formula; symmetry; case; theory; remark; energy relative to the P3m1 order with 17% unlike pairs [meV/atom]
Zr3NbMg2C2; P-3m1; P3m1 order with 0% unlike pairs; DFT (LDA); doubtful: it includes the strain energy of another functional's geometry; 0.205